Computed values

MnGe (space group P213), +2% biaxial strain in the (111) plane / GGA-PBEsol / volume: 13.1 Å³/atom
SiTe$_2$ (space group I4/mcm) / HSE / volume: 25.9 Å³/atom